Sb3Sc on amorphous HfO2 | r²SCAN with HSE06 band edges (remark: a learned potential made the glass; doubtful) | hole injection barrier: 4.14 eV
CdTe(110) covered by Pt | r²SCAN | interface energy E_int: 0.492 J m⁻²
spinel zinc gallium oxide (100), another cut | r²SCAN (remark: may be polar) | specific surface energy: 1.9 J m⁻²
GaSb0.0625P0.9375/Mg0.125Zn0.875S on a (110) GaSb0.0625P0.9375 substrate | HSE06 with spin–orbit coupling | VBO (first layer − the second layer): 1.39 eV | calculated band gap of the first layer: 1.97 eV | calculated band gap of the second layer: 3.31 eV
hexagonal La(0001)/Sr₄As₂O(101) | r²SCAN+rVV10 | shortest interatomic distance across the interface: 3.06 Å | interface dipole barrier: 2.09 eV
Te(10-10) contacted by Sc₂C(0001) | r²SCAN+rVV10 with HSE06 band edges (remark: this method failed a lab check: a barrier's change between two metals on one substrate) | electron injection barrier: 0.467 eV | hole injection barrier: -0.0557 eV
GaSe monolayer/Tl(10-10) interface | r²SCAN+rVV10 | unrelaxed work of adhesion: 0.320 J m⁻² | interfacial spacing: 3.11 Å | work function Φ of the contact: 3.67 eV | ΔE_vac on adding the sheet: 0.193 eV
RbF(100)/monoclinic Al₂O₃(100) | r²SCAN+rVV10 | work of separation per unit area: 0.637 J m⁻² | shortest interatomic distance across the interface: 1.88 Å | interface dipole barrier: -2.82 eV
Pd(001) on Sr2TiO4(001) (K2NiF4 structure) | r²SCAN+rVV10 (remark: this method failed a lab check: a work of adhesion's change between two substrates) | interface separation energy: 1.24 J m⁻² | W_adh (upper limit 2 × metal surface energy): 1.24 J m⁻² | equilibrium wetting angle θ_eq: 114 °
R-3c Ti2O3(01-12) on Cm ScAl3N4(010) [wurtzite (11-20)] | r²SCAN+rVV10 (remark: this method failed a lab check: work of separation) | work of separation per unit area: 2.82 J m⁻²
InAs(100)/La₄O₄Se₃(100) | r²SCAN+rVV10 with HSE06 band edges | VBO (film − the substrate): 1.40 eV | CBO (film − the substrate): -0.533 eV
Pd₂Si(0001)/NbSe₂(0001) | r²SCAN+rVV10 | work of separation per unit area: 1.27 J m⁻² | shortest interatomic distance across the interface: 2.50 Å | contact potential across the interface: -1.14 eV
Fm-3m BaS(100) on Pm-3m BaSnO3(100) | r²SCAN+rVV10 | work of separation per unit area: 0.851 J m⁻² | shortest interatomic distance across the interface: 2.55 Å | interface dipole barrier: -0.727 eV
Ar(100)/Si(100), fit 2 | r²SCAN+rVV10 | work of separation per unit area: 0.0935 J m⁻² | shortest interatomic distance across the interface: 3.54 Å | interface dipole barrier: -0.233 eV
Ta(110)/Cr₂O₃(01-12) | r²SCAN+rVV10 | shortest interatomic distance across the interface: 2.06 Å | interface dipole barrier: 0.934 eV
P-3m1 ZrTe2(0001) on P-3m1 La2O3(0001) | r²SCAN+rVV10 | shortest interatomic distance across the interface: 3.53 Å | interface dipole barrier: 0.0286 eV